First-principles data

Pn-3m Ag2O(100) covered by P6_3mc ZnO(10-10) by r2SCAN+rVV10 → shortest nearest-neighbor distance across the interface 1.95 Å, interfacial dipole 0.759 eV